formula & symmetry & system & theory & remark & result \\
\hline
barium bismuth sulfide (Ba4Bi2S) & No. 12 & (100) facet, 12.3 Å thick film & r2SCAN & - & surface formation energy 0.6 J m⁻² \\
Cs4Ag2PBi & Amm2 & neutral Cs interstitial, 32-atom cell & PBEsol & - & calculated largest energy gap near the Fermi level 0.994 eV; calculated gap between the highest occupied and lowest unoccupied levels 0.000 eV \\
Ba2CdZnO2S2(11-20) surface & No. 156 & 8.2 Å thick film & PBEsol & - & surface formation energy 0.5 J m⁻² \\
Ga2SeS & R3m & P substituting for S, 1 in 7 & LDA & doubtful: it includes the strain energy of another functional's geometry & energy of substitution 1.6 eV \\
CoPt8 intermetallic & No. 139 & - & r2SCAN & - & heat of formation -0.1 eV per atom \\
titanium tantalum tungsten nitride (Ti2TaW2N5) & No. 156 & substitutional phosphorus impurity at the nitrogen site (P_N) (next to 3 Ta and 3 Ti), 1 in every 20 substituted & PET-MAD-S 1.6 (machine-learned potential) & - & energy of substitution 3.6 eV \\
gallium antimonide (GaSb) & - & substitutional tungsten impurity at the gallium site (W_Ga), 1 in every 16 substituted & r2SCAN & doubtful: a missing or small moment may come from starting with too little spin, or none & cell spin magnetic moment 1 μ_B; maximum local spin moment 0.727 μ_B \\
MnFeNiGa intermetallic & No. 216 & (110) facet, 4.0 Å thick film & LDA & - & workfunction 4.4 eV \\